Calculated properties

Crystal, Symmetry, Theory, Result
ordered K2.5Li0.5As, No. 194, r2SCAN+rVV10, mean electron mass 0.19 electron masses
BrTe2, No. 62, r2SCAN+rVV10 shifted to the HSE06 gap, calculated onset above band gap 0.11 eV; onset of direct absorption at 10 per μm 1.92 eV; direct absorption at 589 nm 19 per μm; efficiency of an ideal solar cell 0.5 μm thick by direct absorption 25.9 %
GaInSe3, No. 36, r2SCAN+rVV10, energy of formation -0.7 eV per atom
Fe4Ni3, P6/mmm, r²SCAN, shear modulus 106 GPa; Young's modulus 267 GPa; Poisson ratio 0.26; density 8.19 g/cm³; hydrostatic bulk modulus 187 GPa; universal anisotropy index 0.59
Al7Ir5Y6, No. 193, r²SCAN, calculated band gap with spin-orbit coupling 0.00 eV
Sb4Te2Se, R-3m, r2SCAN+rVV10, colour CIELAB (L*) 85; colour CIELAB (a*) -2; colour CIELAB (b*) -2; colour CIELAB (C*) 3
CuPt6Zn3, No. 11, r²SCAN, nearest neighbours (Pt–Cu) 2.56 Å; nearest neighbours (Pt–Zn) 2.59 Å; nearest neighbours (Pt–Pt) 2.70 Å
AlGa3Pd2Sc2, No. 8, r²SCAN, shear modulus 56.1 GPa; Young's modulus 145 GPa; Poisson ratio 0.29; density 6.63 g/cm³; hydrostatic bulk modulus 116 GPa; universal anisotropy index 0.63
Ag2CaF6Mg, No. 14, r²SCAN, elastic constant (C11) 116 GPa; elastic constant (C12) 71.4 GPa; elastic constant (C13) 62.7 GPa; elastic constant (C22) 116 GPa; elastic constant (C23) 55.6 GPa; elastic constant (C33) 124 GPa
BaCe2CuSe5, No. 140, r2SCAN+rVV10, volume 25 Å³ per atom
Ga3O7SrY, No. 35, r²SCAN, gap slope with pressure 21.0 meV/GPa; calculated gap slope with log volume -2.21 eV; calculated least direct gap slope with log volume -2.21 eV; hydrostatic bulk modulus 105 GPa
S6Si2Sn, No. 15, r²SCAN, elastic constant (C46) 4.7 GPa